Simulation summary

| Formula | System | Method | Remark | Result |
|---|---|---|---|---|
| indium gallium oxide (amorphous, 1 In per 5 Ga) | O atom (bonded to 2 In and 1 Ga; 2.74 Å from the defect) at interstitial H (charge +1; as a hydroxyl; nearest metals Ga at 2.4 Å, Ga at 2.5 Å, Ga at 2.7 Å, Ga at 2.7 Å and In at 3.5 Å) | r²SCAN | such values missed their lab check; a learned potential made the glass; includes a lasting rearrangement of the glass | ¹⁷O quadrupole coupling C_Q (eQV_zz/h) 5.36 MHz; quadrupolar asymmetry 0.34 |
| amorphous In-Ga-Zn oxide (In:Ga:Zn = 2:1:3) | O atom (bonded to 1 In and 2 Zn; 3.77 Å from the defect) at an O vacancy holding two H (charge +2; as one H on metal and a hydroxyl; the missing O was bonded to 4 In; nearest metals In at 2.2 Å, In at 2.2 Å, In at 2.5 Å, Zn at 3.0 Å and In at 3.1 Å) | HSE06 on r2SCAN geometries | such values missed their lab check; a learned potential made the glass; includes a lasting rearrangement of the glass | ¹⁷O quadrupole coupling C_Q (eQV_zz/h) 4.78 MHz |
| amorphous In-Ga-Zn oxide (In:Ga:Zn = 2:1:2) | O atom (bonded to 2 In and 1 Ga; 3.99 Å from the defect) at an O vacancy with one H 2.2 Å away (charge -1; as H on metal; the missing O was bonded to 2 In and 1 Zn; the metals nearest to the vacant site are Zn at 1.7 Å, In at 2.0 Å, In at 2.4 Å, Zn at 2.9 Å and Ga at 3.5 Å) | LAK on r2SCAN geometries | such values missed their lab check; a learned potential made the glass; metals trap two of the electrons, and in HSE06 such forms are almost never as stable as charge +1 | ¹⁷O quadrupole coupling C_Q (eQV_zz/h) 4.28 MHz |
| amorphous In-Ga-Zn-O (In:Ga:Zn = 2:3:1) | O atom (bonded to 1 In, 2 Ga and 1 Zn at 1.88 to 2.22 Å), quenched, defect-free, sample ID 3 | r2SCAN with semicore states | such values missed their lab check; a learned potential made the glass | ¹⁷O quadrupole coupling C_Q (eQV_zz/h) -2.14 MHz |
| amorphous In-Ga-Zn-O (In:Ga:Zn = 4:1:1) | O atom (bonded to 4 In; 3.11 Å from the defect) at an O vacancy (charge +2; the missing O was bonded to 4 In; nearest metals In at 2.2 Å, In at 2.5 Å, In at 2.5 Å, In at 2.6 Å and In at 3.1 Å) | r²SCAN | such values missed their lab check; a learned potential made the glass | ¹⁷O quadrupole coupling C_Q (eQV_zz/h) 2.55 MHz; quadrupolar asymmetry 0.67 |
| indium gallium oxide (amorphous, 2 In per 1 Ga) | O atom (bonded to 3 In; 3.50 Å from the defect) at interstitial H (charge +1; as a hydroxyl; nearest metals In at 2.3 Å, Ga at 2.4 Å, Ga at 2.7 Å, In at 3.0 Å and In at 3.2 Å) | HSE06 on r2SCAN geometries | such values missed their lab check; a learned potential made the glass | ¹⁷O quadrupole coupling C_Q (eQV_zz/h) 5.76 MHz |
| indium zinc oxide (amorphous, 5 In per 1 Zn) | O atom (bonded to 2 In and 2 Zn at 1.99 to 2.30 Å), quenched, defect-free, sample ID 7 | LAK on r2SCAN geometries | such values missed their lab check; a learned potential made the glass | ¹⁷O quadrupole coupling C_Q (eQV_zz/h) 3.61 MHz |
| amorphous In-Ga-Zn-O (In:Ga:Zn = 5:1:6) | O atom (bonded to 2 In and 1 Zn; to 3 In and 1 Zn without the defect; 3.26 Å from the defect) at an O vacancy holding one H (charge +1; as H on metal; the missing O was bonded to 3 In; nearest metals In at 2.1 Å, In at 2.3 Å, In at 2.5 Å, Zn at 3.4 Å and In at 3.5 Å) | r²SCAN | such values missed their lab check; a learned potential made the glass | ¹⁷O quadrupole coupling C_Q (eQV_zz/h) 0.94 MHz; quadrupolar asymmetry 0.82 |
| amorphous In-Ga oxide (In:Ga = 1:1) | O atom (bonded to 2 In and 2 Ga; 2.79 Å from the defect) at interstitial H (charge +1; as a hydroxyl; nearest metals Ga at 2.4 Å, Ga at 2.7 Å, In at 2.8 Å, In at 2.8 Å and In at 2.8 Å) | r²SCAN | such values missed their lab check; a learned potential made the glass | ¹⁷O quadrupole coupling C_Q (eQV_zz/h) -3.28 MHz; quadrupolar asymmetry 0.51 |
| amorphous In-Ga-Zn-O (In:Ga:Zn = 1:4:1) | O atom (bonded to 3 Ga; 3.29 Å from the defect) at an O vacancy holding two H (charge +2; as one H on metal and a hydroxyl; the missing O was bonded to 2 Ga and 1 Zn; nearest metals Ga at 1.9 Å, Ga at 2.2 Å, Zn at 2.6 Å, Ga at 3.0 Å and Ga at 3.6 Å) | r²SCAN | such values missed their lab check; a learned potential made the glass | ¹⁷O quadrupole coupling C_Q (eQV_zz/h) 6.14 MHz; quadrupolar asymmetry 0.30 |
| amorphous In-Ga-Zn-O (In:Ga:Zn = 1:2:1) | O atom (bonded to 1 In, 2 Ga and 1 Zn; 3.14 Å from the defect) at interstitial H (charge -1; as a hydroxyl; nearest metals Zn at 2.2 Å, Ga at 2.2 Å, In at 2.7 Å, Zn at 2.8 Å and Ga at 3.1 Å) | r²SCAN | such values missed their lab check; a learned potential made the glass; metals trap two of the electrons, and in HSE06 such forms are almost never as stable as charge +1 | ¹⁷O quadrupole coupling C_Q (eQV_zz/h) 2.26 MHz; quadrupolar asymmetry 0.47 |
| indium zinc oxide (amorphous, 1 In per 1 Zn) | O atom (bonded to 1 In and 3 Zn; 3.37 Å from the defect) at interstitial H (charge +1; as a hydroxyl; nearest metals Zn at 2.5 Å, In at 2.6 Å, In at 2.6 Å, In at 2.7 Å and In at 3.1 Å) | LAK on r2SCAN geometries | such values missed their lab check; a learned potential made the glass; includes a lasting rearrangement of the glass | ¹⁷O quadrupole coupling C_Q (eQV_zz/h) 2.09 MHz |
| gallium zinc oxide (amorphous, 1 Ga per 2 Zn) | O atom (bonded to 1 Ga and 3 Zn at 1.88 to 2.02 Å), quenched, defect-free, sample ID 6 | LAK on r2SCAN geometries | such values missed their lab check; a learned potential made the glass | ¹⁷O quadrupole coupling C_Q (eQV_zz/h) 2.10 MHz |
| amorphous In-Ga-Zn-O (In:Ga:Zn = 3:2:1) | O atom (bonded to 3 In and 1 Zn; 2.54 Å from the defect) at an O vacancy holding one H (charge -1; as H on metal; the missing O was bonded to 2 In and 1 Ga; nearest metals Ga at 1.7 Å, In at 1.8 Å, In at 2.2 Å, Ga at 3.1 Å and Ga at 3.4 Å) | r²SCAN | such values missed their lab check; a learned potential made the glass; it may ionize in a larger cell; metals trap two of the electrons, and in HSE06 such forms are almost never as stable as charge +1 | ¹⁷O quadrupole coupling C_Q (eQV_zz/h) -1.26 MHz; quadrupolar asymmetry 0.57 |
| amorphous InGaZnO₄ generated with a cooling rate of 3 K/ps | O atom (bonded to 3 In and 1 Zn; 3.38 Å from the defect) at an O vacancy (charge 0; the missing O was bonded to 1 In, 1 Ga and 1 Zn; nearest metals Zn at 1.5 Å, In at 1.6 Å, Ga at 2.6 Å, Ga at 3.3 Å and In at 3.7 Å) | HSE06 on r2SCAN geometries | such values missed their lab check; a learned potential made the glass | ¹⁷O quadrupole coupling C_Q (eQV_zz/h) -2.29 MHz |
| gallium zinc oxide (amorphous, 1 Ga per 1 Zn) | O atom (bonded to 2 Ga and 2 Zn at 1.88 to 2.32 Å), quenched, defect-free, sample ID 5 | r2SCAN with semicore states | such values missed their lab check; a learned potential made the glass; the sign means little, as η is near 1 | ¹⁷O quadrupole coupling C_Q (eQV_zz/h) 2.59 MHz |